DFT results

DFT-r2SCAN run on hexagonal La6NiIn2 (P-62m) finished: DOS at the Fermi level = 0.80 per eV per atom
DFT-r2SCAN run on trigonal Y3ZnGa2 (P-3m1) finished: Y 4d projected DOS at the Fermi level (states/eV per Y atom) = 0.80, Zn 3d projected DOS at the Fermi level (states/eV per Zn atom) = 0.012, Ga 4s projected DOS at the Fermi level (states/eV per Ga atom) = 0.028, Ga 4p projected DOS at the Fermi level (states/eV per Ga atom) = 0.20
DFT-r2SCAN run on tetragonal Nb4CuP (P4/mcc) finished: theoretical bandgap = 0.00 eV
r2SCAN+rVV10 run on MnSn2Te3 (Pnma) finished: n(Mn 3d) per atom summed over filled states = 5.4, occupied Mn 3d band center relative to the valence band maximum = -3.62 eV, n(Sn 5s) per atom summed over filled states = 1.9, occupied Sn 5s band center relative to the valence band maximum = -6.37 eV, n(Sn 5p) per atom summed over filled states = 2.0, n(Te 5s) per atom summed over filled states = 1.8